First-principles data

Crystal; Space group; System; Theory; Remark; Result
hydroxylated α-cristobalite SiO₂(101) (single silanols, 4.9 OH/nm²); -; "band of the bend of CH bonded to two C (the 4th highest in wavenumber of 8 such; 2 modes per cell) at the reacting site after the step O-H* + SiPh(OMe)3 → O-SiPh(OMe)2* + MeOH, 1.6 nm² cell"; r²SCAN+rVV10; "not checked against measurements; the product may have lower forms"; infrared band strength per cell for out-of-plane polarisation 0.1 km/mol
zinc-blende AsGa; -; complex formed by substitutional Zn on the Ga site and a missing Ga atom, net spin 1 μB at charge -1 and 0 μB at charge -2; DD-r²SCAN; "the same atoms are lower as another defect; the spin is unsure; the pair isn't bound at some charges; from an extrapolated curve; such values missed their lab check"; "E_rel (q = -1, from the q = -2 geometry) 0.15 eV; electron–phonon coupling strength (Huang–Rhys factor) in charge state -1, from the geometry of charge state -2 12"
AlNTi₂; No. 194; vacancy-assisted Pd migration, on Al's site, paired with a vacancy of Al; PBEsol on r²SCAN geometries; the same calculation in r2SCAN missed its lab check; activation energy of diffusion at a fixed vacancy concentration 0.87 eV
amorphous In-Ga oxide (In:Ga = 1:1); -; "O atom (bonded to 1 In and 2 Ga; 2.69 Å from the defect) at an O vacancy holding two H (charge 0; as two H on metals; the missing O was bonded to 2 In and 2 Ga; nearest metals Ga at 2.2 Å, Ga at 2.2 Å, In at 2.3 Å, In at 2.8 Å and In at 3.4 Å)"; LAK on r²SCAN geometries; "such values missed their lab check; a learned potential made the glass"; ¹⁷O quadrupolar coupling constant C_Q 5.57 MHz
monoclinic O₂Zr; No. 14; complex formed by substitutional Hf on the Zr site and substitutional N on the O site, charge -1, on the O site with 4 Zr at 2.15 to 2.27 Å; r2SCAN meta-GGA; -; Bader charge on a single Zr atom at 4.7 Å from the defect centre 2.65 e
polar o-HfO₂ with 6.25% of the cations replaced by Sr and 3.12% of the O sites left vacant as compensation; -; clamped to the polar phase's (001) plane at -2% biaxial strain, in its own lowest orientation, one quasi-random Hf30Sr2O62 cell; HSE06 on r²SCAN+rVV10 geometries; not checked against measurements; energy relative to the polar orthorhombic Pca2_1 film -33.2 meV per formula unit
a-InGaZnO (In:Ga:Zn = 1:2:1); -; "O atom (neighbours Ga at 1.85 Å (which has 4 O), Ga at 1.88 Å (4 O), Zn at 2.05 Å (5 O); 2.89 Å from the defect) at an O vacancy with one H 3.7 Å away (charge 0; as H on metal; the missing O was bonded to 1 In and 2 Ga; the metals nearest to the vacant site are In at 1.7 Å, Ga at 1.8 Å, In at 2.7 Å, Ga at 2.8 Å and Ga at 3.2 Å)"; r2SCAN meta-GGA; "a learned potential made the glass; it may ionize in a larger cell; this form is never the stable one in HSE06"; "site-projected s spin magnetisation (PAW sphere) 0.011 electrons; p-orbital spin population in the atom's PAW sphere 0.056 electrons"
zinc-blende SeZn; -; complex formed by substitutional N on the Se site and a missing Zn atom, charge -2, C3v symmetry, local vibrational mode: the 2nd highest of 2; HSE06 at r²SCAN's lattice; -; ω_harm (64-site cell, 1 k-point) 311 cm^-1
zinc-blende GaP; No. 216; complex formed by substitutional Si on the Ga site and substitutional Si on the Ga site, in its lowest form at each charge; HSE06 hybrid DFT; not checked against measurements; "ΔEf (q = +1, EF = E_VBM) at a hydrostatic volume change ΔV/V0 = -1.5% -56 meV; ΔEf (q = +1, EF = E_VBM) at a hydrostatic volume change ΔV/V0 = +1.5% 53 meV; E_f(ε) − E_f(0) for charge state q = +1 with EF at the VBM, biaxial strain ε = -2% in the (001) plane, most favorable orientation -98 meV; E_f(ε) − E_f(0) for charge state q = +1 with EF at the VBM, biaxial strain ε = +2% in the (001) plane, most favorable orientation 54 meV; formation energy at -1% strain under [110] uniaxial stress relative to the unstrained crystal, charge state +1, energetically most favourable orientation, Fermi level at the valence band maximum 16 meV; formation energy at +1% strain under [110] uniaxial stress relative to the unstrained crystal, charge state +1, energetically most favourable orientation, Fermi level at the valence band maximum -52 meV"
(111) face of silicon with one hydrogen atom bonded to each outermost atom; -; recoil ejection of H from the surface, kick 25° from the outward normal at a random open azimuth to the H atom, which has 1 H-Si bond to the surface and is outermost, 1.15 nm² cell at 0 K; r²SCAN molecular dynamics; not checked against measurements; "estimated residual outward kinetic energy of H after escape, for a recoil energy of 3.886 eV 0.12 eV; estimated residual outward kinetic energy of H after escape, for a recoil energy of 4.233 eV 0.35 eV; estimated residual outward kinetic energy of H after escape, for a recoil energy of 5.747 eV 1.55 eV"
Ru(C2H5)Cp(CO)2 adsorbed on Ru(10-15) precovered with 8.9 CO per nm²; -; 1.69 nm² cell; r²SCAN+rVV10//rev-vdW-DF2; "the same calculation in rev-vdW-DF2 missed its lab check on clean surfaces; it binds differently on the clean surface"; change in adsorbate binding energy from the clean surface (positive = weakened, negative = strengthened) 1.01 eV
reaction Zr(CH₃O)(CH₃)* → Zr(CH₃)* + CH₃O* on Al-terminated D0₂₃-ZrAl₃(110); -; -; r²SCAN+rVV10//rev-vdW-DF2; the same calculation in rev-vdW-DF2 missed its lab check; activation energy (Ea) relative to the adsorbed reactant state 1.24 eV
arsenic vacancy near the interface between HfO₂ and In-terminated InAs(001); -; 5.0 Å into the InAs from interface 1, the upper cation-terminated (001) face of InAs against HfO2, at a site bonded to 4 In; HSE06 hybrid DFT; "one site in one model; this method missed its lab check; includes rebonding"; ΔQ = (Σ mi ΔR_i²)^½ between charge states +3 and +1 19.4 amu^½ Å
AlH(CH₃)₂* → Al(CH₃)₂* + H* on I-precovered Al/Sc-terminated Al₃Sc(111) (5.2 I/nm²); -; 1.16 nm² cell; harmonic transition-state theory on optB88-vdW//rev-vdW-DF2; "the same calculation in rev-vdW-DF2 missed its lab check on clean surfaces' barriers; any barrier to entering the layer is left out"; log10 of the reactive sticking probability at 300 °C, assuming no blocking by the layer 0.0
amorphous Ga-Zn oxide (Ga:Zn = 1:5); -; "O atom (neighbours Ga at 1.79 Å (which has 4 O), Zn at 1.91 Å (4 O), Zn at 1.93 Å (4 O); 2.53 Å from the defect) at interstitial H (charge -1; as H on metal; nearest metals Zn at 1.6 Å, Zn at 1.7 Å, Zn at 2.5 Å, Zn at 3.0 Å and Ga at 3.0 Å)"; r²SCAN ΔSCF; "not checked against measurements; a learned potential made the glass; usually not the lowest form at this charge; includes a lasting rearrangement of the glass; without the cell's charged background, about 0.2 eV higher per unit of positive charge"; O 1s core-level shift (CLS) from the mean O binding energy in the pristine film -0.56 eV
bare Ni(111) surface; -; ordered monolayer of the alkyne C10H18 (R-C≡CH → RCC* + ½ H2, R = octyl); r²SCAN+rVV10 on rev-vdW-DF2 geometries; "not checked against measurements; a small difference, which magnifies errors"; "reaction energy ΔEr per molecule inserted into the monolayer (from 3.85 to 4.81 molecules/nm², negative if downhill) -2.8 eV; reaction energy ΔEr per molecule inserted into the monolayer (from 4.81 to 5.50 molecules/nm², negative if downhill) -2.4 eV"
clean (110) surface of In₀.₅Ga₀.₅As; -; recoil ejection of Ga from the surface, kick along the outward normal to the Ga atom, which has 3 Ga-As bonds to the surface and lies 0.84 Å below the highest atom, 1.46 nm² cell at 0 K; r²SCAN+rVV10 on r²SCAN geometries; not checked against measurements; E_removal (neutral Ga to infinite separation, unrelaxed) 6.04 eV
rearranged form of amorphous Al2O3 with F, then modified (O replaced by 2 F: 5.4 per nm²); -; recoil ejection of AlF from the surface, kick along the outward normal to the group AlF as a whole with ligands that it shared with its neighbours, which has 1 Al-O, 3 Al-F and 1 F-Al bonds to the surface and whose Al lies 2.14 Å below the highest atom, 1.11 nm² cell at 0 K, one trajectory after a recoil of 13.33 eV, the departing fragment being the kicked atoms with any ligands that hung on them, less any that have broken away; r²SCAN molecular dynamics; a learned potential made the glass; "Δz_frag at t = 91.34 fs 3.50 Å; Δz_frag at t = 117.52 fs 4.01 Å; Δz_frag at t = 278.93 fs 4.53 Å"
zinc-blende InP; No. 216; complex formed by substitutional Si on the In site and the H interstitial, charge 0, atom: P with 1 Si at 2.30 Å and 3 In at 2.59 Å, 2.3 Å from the defect; HSE06 ΔSCF on r²SCAN geometries; "such values missed their lab check, which had only other elements; one k-point can split like atoms by about 0.3 eV"; binding-energy shift of the P 2p photoemission peak from its position in the defect-free material 0.28 eV
surface reaction Al(CH₃CH(CH₂)CH₃)2Cl(ads) → Al(CH₃CH(CH₂)CH₃)Cl(ads) + CH₃CH(CH₂)CH₃(ads) on RuAl(110) with mixed Al/Ru termination; -; -; r²SCAN+rVV10//rev-vdW-DF2; "this method puts whole depositions too far uphill; the slab's lower magnetic state isn't used"; surface reaction energy ΔE, each adsorbate in its own cell -0.34 eV
a-In-Zn-O (cation ratio In:Zn = 1:2); -; "O atom (bonded to 2 In and 1 Zn; 2.90 Å from the defect) at an O vacancy with one H 2.4 Å away (charge -1; as H on metal; the missing O was bonded to 2 In and 2 Zn; the metals nearest to the vacant site are In at 1.8 Å, Zn at 2.2 Å, In at 2.4 Å, Zn at 2.4 Å and Zn at 3.5 Å)"; r2SCAN meta-GGA; "such values missed their lab check; a learned potential made the glass; it may ionize in a larger cell; metals trap two of the electrons, and in HSE06 such forms are almost never as stable as charge +1"; "¹⁷O quadrupolar coupling constant C_Q 6.37 MHz; quadrupole asymmetry parameter η 0.18"
InSb-I; -; substitutional Ir on the In site; HSE06 hybrid DFT; this method missed its lab check; "most positive stable charge state 1 e; minimum stable charge q_min 0.00 e"
aqueous conversion of [Au(SO4)(OH)(H2O)2] (square planar, singlet, ligand bound by 1 sulfuryl O) to [Au(SO4)(OH)(H2O)] (square planar, singlet, ligand bound by 2 sulfuryl O); -; "balanced by liquid water; ligand, in any protonation state: sulfate"; r²SCAN-D4/SMD//B3LYP-D4 with no outer waters; not checked against measurements; standard-state Gibbs free energy change (25 °C) 10.6 kJ mol⁻¹
monoclinic HfO2; P21/c; vacancy of O next to interstitial H, on the O site with 4 Hf neighbours at a mean 2.20 Å, net spin 1 μB at charge 0 and 0 μB at charge -1, in a metastable form at charge 0; HISS; "one charge is never the lowest (negative U); such values missed their lab check"; Franck-Condon photoionization energy for electron release from charge -1 2.81 eV